amorphous InGaZnO4 with 6.9 OH groups/nm², surface Ga atom (bonded to 4 O, and to C of the adsorbate; 0.9 Å below the adsorbate-free surface's top heavy atom) beside intact adsorbed InCp, at a coverage of 0.86/nm²
functional: r²SCAN ΔSCF on r²SCAN+rVV10 geometries
remark: its lab check passed, but had no case like this; one small patch, and a learned potential made the glass; the surface is metastable, as it has a lower form; partly dissociated, with a bond stretched by over 18%; its calibration, in a metal, may not carry over
Ga 2p3/2 BE (vs. E_vac of the adsorbate-free surface, one-point calibration to experiment): 1121.80 eV

bare Ru(0001) slab, Ga atom (in CH3Ga; bonded to C, and to 3 Ru of the surface) of reacted GaMe3 (split into CH3Ga (on Ru) and 2 × CH3 (on Ru)), at a coverage of 0.99/nm²
functional: RPBE ΔSCF on r²SCAN+rVV10 geometries
remark: its lab check passed, but had no case like this; its calibration, in a metal, may not carry over; other products may be lower
Ga 2p3/2 core-electron binding energy (CEBE) from EF on a scale anchored to one measured line: 1116.08 eV

dimerized Si(100) (2×1) with a monolayer of Cl, one on each dimer atom, Ga atom (in C2H6Ga; bonded to 2 C, and to Cl of the surface) of reacted GaMe3 (split into C2H6ClGa (with Cl from the slab, with no bond to the surface) and CH3 (on Si)), at a coverage of 0.85/nm²
functional: r²SCAN ΔSCF on r²SCAN+rVV10 geometries
remark: its lab check passed, but had no case like this; its calibration, in a metal, may not carry over; other products may be lower
Ga 2p3/2 BE (vs. E_vac of the adsorbate-free surface, one-point calibration to experiment): 1123.19 eV

pristine GaAs (110) facet, surface Ga atom (bonded to 2 As, and to 2 O of the adsorbate; 0.6 Å below the adsorbate-free surface's top heavy atom) beside reacted O3 (split into O2 (on As and Ga) and O (on Ga)), at a coverage of 0.74/nm²
functional: r²SCAN ΔSCF on r²SCAN+rVV10 geometries
remark: its lab check passed, but had no case like this; its calibration, in a metal, may not carry over; other products may be lower
Ga 2p3/2 BE (vs. E_vac of the adsorbate-free surface, one-point calibration to experiment): 1122.38 eV

GaN(10-10), with one F on each top Ga and one H on each top N, surface Ga atom (bonded to F and 3 N; 1.6 Å below the surface's top heavy atom; one of 6 alike)
functional: HSE06 ΔSCF on r²SCAN+rVV10 geometries
remark: its lab check passed, but had no case like this; its calibration, in a metal, may not carry over
Ga 2p3/2 binding energy (referenced to the vacuum level, calibrated to one measured line): 1124.05 eV

hydroxyl-covered β-Ga2O3(010) slab with 5.8 terminal and 5.8 bridging OH per nm² of surface, surface Ga atom (bonded to 4 O, and to S of the adsorbate; 1.9 Å below the adsorbate-free surface's top heavy atom) beside the adsorbed product of the step OH* + EtSH → SEt* + H2O, at a coverage of 0.73/nm²
functional: PBEsol ΔSCF on r²SCAN+rVV10 geometries
remark: its lab check passed, but had no case like this; its calibration, in a metal, may not carry over; the product may have lower forms
Ga 2p3/2 BE (vs. E_vac of the adsorbate-free surface, one-point calibration to experiment): 1122.26 eV

pristine NiSi(010) in the Pnma setting with b as the smallest lattice parameter, Ga atom (bonded to 3 C, and to 2 Ni of the surface) of intact adsorbed GaEt3, at a coverage of 0.89/nm²
functional: r²SCAN ΔSCF on r²SCAN+rVV10 geometries
remark: its lab check passed, but had no case like this; the thin slab distorts; the surface is metastable, as it has a lower form; partly dissociated, with a bond stretched by over 18%; its calibration, in a metal, may not carry over; at best metastable, as a reacted form is lower
Ga 2p3/2 core-electron binding energy (CEBE) from EF on a scale anchored to one measured line: 1116.18 eV

amorphous SiO2 with 4.1 OH groups/nm², Ga atom (in CH3Ga; bonded to C, and to 2 O of the surface) of the adsorbed product of the step O-H* + O-GaMe2* → (O)2GaMe* + CH4 (earlier: GaMe3 binds at O-H and loses Me as CH4), at a coverage of 0.69/nm²
functional: PBEsol ΔSCF on r²SCAN+rVV10 geometries
remark: its lab check passed, but had no case like this; one small patch, and a learned potential made the glass; the surface is metastable, as it has a lower form; its calibration, in a metal, may not carry over; the product may have lower forms
Ga 2p3/2 BE (vs. E_vac of the adsorbate-free surface, one-point calibration to experiment): 1124.05 eV

hydroxylated α-Al2O3 (0001) facet with bridge-bonded OH at a surface concentration of 15.3/nm², Ga atom (bonded to 3 Cl, and to O of the surface) of intact adsorbed GaCl3, at a coverage of 0.73/nm²
functional: PBEsol ΔSCF on r²SCAN+rVV10 geometries
remark: its lab check passed, but had no case like this; its calibration, in a metal, may not carry over
Ga 2p3/2 BE (vs. E_vac of the adsorbate-free surface, one-point calibration to experiment): 1122.98 eV

gaseous gallium tribromide (GaBr3), Ga atom (bonded to 3 Br), in the isolated-molecule limit
functional: HSE06 ΔSCF on r²SCAN+rVV10 geometries
remark: its lab check passed, but lacked some of these elements; its calibration, in a metal, may not carry over
Ga 2p3/2 binding energy (referenced to the vacuum level, calibrated to one measured line): 1125.84 eV

bare (001) surface of C54-TiSi2, Ga atom (in C4H10Ga; bonded to 2 C, and to 2 Si and 2 Ti of the surface) of reacted GaEt3 (split into C4H10Ga (on Si and Ti) and C2H5 (on Si and Ti)), at a coverage of 0.64/nm²
functional: RPBE ΔSCF on r²SCAN+rVV10 geometries
remark: its lab check passed, but had no case like this; the thin slab distorts; the surface is metastable, as it has a lower form; its calibration, in a metal, may not carry over; other products may be lower
Ga 2p3/2 core-electron binding energy (CEBE) from EF on a scale anchored to one measured line: 1116.54 eV

p(2×1)-O/Mo(110) (0.5 ML, threefold hollow), Ga atom (bonded to 3 C, and to O of the surface) of intact adsorbed GaEt3, at a coverage of 0.89/nm²
functional: PBEsol ΔSCF on r²SCAN+rVV10 geometries
remark: its lab check passed, but had no case like this; its calibration, in a metal, may not carry over; at best metastable, as a reacted form is lower
Ga 2p3/2 core-electron binding energy (CEBE) from EF on a scale anchored to one measured line: 1115.70 eV

pristine In0.5Ga0.5As (110) facet, surface Ga atom (bonded to 3 As; 0.8 Å below the surface's top heavy atom; one of 3 alike)
functional: HSE06 ΔSCF on r²SCAN+rVV10 geometries
remark: its lab check passed, but had no case like this; the alloy is an ordered stand-in; its calibration, in a metal, may not carry over
Ga 2p3/2 binding energy (referenced to the vacuum level, calibrated to one measured line): 1122.06 eV

pristine RuAl (110) facet, Ga atom (in CH3Ga; bonded to C, and to 2 Ru of the surface) of reacted GaMe3 (split into CH3Ga (on Ru), CH3 (on Ru) and CH3 (on Al and Ru)), at a coverage of 1.00/nm²
functional: PBEsol ΔSCF on r²SCAN+rVV10 geometries
remark: its lab check passed, but had no case like this; its calibration, in a metal, may not carry over; other products may be lower
Ga 2p3/2 core-electron binding energy (CEBE) from EF on a scale anchored to one measured line: 1116.15 eV

hydroxylated (0001) surface of wurtzite ZnO with 5.6 bridging OH groups per nm², Ga atom (in C2H6Ga; bonded to 2 C, and to 2 O of the surface) of the adsorbed product of the step O-H* + GaMe3 → O-GaMe2* + CH4, at a coverage of 0.92/nm²
functional: PBEsol ΔSCF on r²SCAN+rVV10 geometries
remark: its lab check passed, but had no case like this; the slab has an unscreened polarization field; the slab's own field lowers the top's lines by roughly 0.2 eV against the substrate's; its calibration, in a metal, may not carry over; the product may have lower forms
Ga 2p3/2 BE (vs. E_vac of the adsorbate-free surface, one-point calibration to experiment): 1119.61 eV